First-principles data

Calculations on the band of the bend of OH bonded to Ga (one mode per cell) at the reacting site after the step H2O(g) → OH* + H* (at two bonded surface atoms (bare Ga and bare N)) on clean GaN(10-10) (1.3 nm² surface cell) with DFT (PBEsol) (remark: not checked against measurements; the product may have lower forms) yield an IR intensity per cell from the dynamic dipole normal to the surface of 45 km/mol.